DFT results

## BaHfO6SnSr [F-43m, no. 216], p-type carriers
r2SCAN + SOC results
Seebeck coefficient α for a doping density of 1e+18/cm³ at room temperature: 733 uV/K
Seebeck coefficient α for a doping density of 1e+19/cm³ at room temperature: 535 uV/K
Seebeck coefficient α for a doping density of 1e+20/cm³ at room temperature: 339 uV/K
Seebeck coefficient α for a doping density of 1e+21/cm³ at room temperature: 155 uV/K

## La2O2Se [P-3m1, no. 164], p-type carriers
HSE06 + SOC results
Seebeck coefficient α for a doping density of 1e+18/cm³ at room temperature: 503 uV/K
Seebeck coefficient α for a doping density of 1e+19/cm³ at room temperature: 308 uV/K
Seebeck coefficient α for a doping density of 1e+20/cm³ at room temperature: 137 uV/K
Seebeck coefficient α for a doping density of 1e+21/cm³ at room temperature: 38 uV/K